Computed values

formula; space group; system; theory; density of states within about 0.4 eV of the Fermi energy [states/eV per atom]
MoWGe2Si2; P4mm; 1 + 1 superlattice; TPSS; 0.191
VW; P4/nmm; 2 + 2 superlattice; LDA; 0.814